| crystal | symmetry | functional | result |
|---|---|---|---|
| Cs2Sc2PaSe6 | C2/m | r2SCAN+rVV10 | abs(m_spin) on Pa (SOC) 0.86 Bohr magnetons; total spin moment (SOC included) 0.93 μB per formula unit |
| KPbPdF6 | Imma | r2SCAN | abs(m_spin) on Pd (SOC) 0.56 Bohr magnetons |
| Hf3Mn2Rh | P4/mmm | r2SCAN | abs(m_spin) on Hf (SOC) 0.12 Bohr magnetons; abs(m_spin) on Mn (SOC) 0.70 Bohr magnetons; total spin moment (SOC included) 0.73 μB per formula unit |
| Hf4CoNiP2 | Pm | r2SCAN | abs(m_spin) on Co (SOC) 0.56 Bohr magnetons |
| Li2TlMnCl8 | P-1 | r2SCAN+U | abs(m_spin) on Mn (SOC) 3.80 Bohr magnetons; total spin moment (SOC included) 4.00 μB per formula unit |
| KBiMnBr6 | P-31c | r2SCAN+U+rVV10 | abs(m_spin) on Mn (SOC) 4.57 Bohr magnetons |
| HfFe4In | F-43m | r2SCAN | abs(m_spin) on Hf (SOC) 0.57 Bohr magnetons; abs(m_spin) on Fe (SOC) 2.50 Bohr magnetons; total spin moment (SOC included) 8.46 μB per formula unit |
| MnSn2F11 | C2 | r2SCAN+U | abs(m_spin) on Mn (SOC) 3.28 Bohr magnetons; total spin moment (SOC included) 4.00 μB per formula unit |
| Ba7EuIr2O12 | R32 | r2SCAN | abs(m_spin) on Eu (SOC) 6.17 Bohr magnetons |
| ScZrCoPt | F-43m | r2SCAN | abs(m_spin) on Co (SOC) 1.69 Bohr magnetons |
| Mn6Rh5Au | Immm | r2SCAN | abs(m_spin) on Mn (SOC) 3.95 Bohr magnetons |
| Mn2Hf3S8 | C2/m | r2SCAN | abs(m_spin) on Mn (SOC) 4.23 Bohr magnetons |
| PbCo2(AsO4)2 | R-3 | r2SCAN+U | abs(m_spin) on Co (SOC) 2.61 Bohr magnetons |
| Co4Ni4Pt | I4/mmm | r2SCAN | abs(m_spin) on Co (SOC) 2.02 Bohr magnetons; abs(m_spin) on Ni (SOC) 0.77 Bohr magnetons; abs(m_spin) on Pt (SOC) 0.35 Bohr magnetons; total spin moment (SOC included) 10.72 μB per formula unit |
| Hf6CoZn5 | Immm | r2SCAN | abs(m_spin) on Co (SOC) 1.72 Bohr magnetons |
| Ta3CoRu2 | Cmmm | r2SCAN | abs(m_spin) on Co (SOC) 1.66 Bohr magnetons |
| Rb4AgNp3O12 | Im-3m | r2SCAN+U | abs(m_spin) on Ag (SOC) 0.19 Bohr magnetons; abs(m_spin) on Np (SOC) 0.97 Bohr magnetons |
| Nb6W5Mn | Immm | r2SCAN | abs(m_spin) on Mn (SOC) 3.08 Bohr magnetons |
| Tl2MnGeBr6 | R-3 | r2SCAN+U+rVV10 | abs(m_spin) on Mn (SOC) 4.51 Bohr magnetons |
| Tl3PbPu2Te6 | C2/m | r2SCAN+rVV10 | abs(m_spin) on Pu (SOC) 4.57 Bohr magnetons |
| W2FePt | I4/mmm | r2SCAN | abs(m_spin) on Fe (SOC) 2.58 Bohr magnetons |
| Na3Sc3PuS8 | R-3m | r2SCAN | abs(m_spin) on Pu (SOC) 3.76 Bohr magnetons; total spin moment (SOC included) 3.86 μB per formula unit |
| Pb2EuS3 | P-3m1 | r2SCAN+rVV10 | abs(m_spin) on Eu (SOC) 6.72 Bohr magnetons; total spin moment (SOC included) 6.91 μB per formula unit |
| Ra2NbF8 | Cm | r2SCAN | abs(m_spin) on Nb (SOC) 0.49 Bohr magnetons |
| TlSc2PuO8 | Cmmm | r2SCAN | abs(m_spin) on Pu (SOC) 1.07 Bohr magnetons |
| Ta3MoMn2 | P4/mmm | r2SCAN | abs(m_spin) on Mn (SOC) 0.12 Bohr magnetons; total spin moment (SOC included) 0.20 μB per formula unit |
| Eu2SeI2 | R-3m | r2SCAN+rVV10 | abs(m_spin) on Eu (SOC) 6.84 Bohr magnetons; total spin moment (SOC included) 13.96 μB per formula unit |
| Li2SrPuCl8 | P-1 | r2SCAN+U | abs(m_spin) on Pu (SOC) 3.67 Bohr magnetons; total spin moment (SOC included) 3.85 μB per formula unit |
| UP2S6 | P42/m | r2SCAN+rVV10 | abs(m_spin) on U (SOC) 1.79 Bohr magnetons; total spin moment (SOC included) 1.87 μB per formula unit |
| V2Pd5Au5 | P-1 | r2SCAN | abs(m_spin) on V (SOC) 2.13 Bohr magnetons |
| Tl4CeY3S8 | R-3m | r2SCAN+rVV10 | abs(m_spin) on Ce (SOC) 0.97 Bohr magnetons; total spin moment (SOC included) 0.99 μB per formula unit |
| AcBeNpN3 | P21/m | r2SCAN | abs(m_spin) on Np (SOC) 2.37 Bohr magnetons |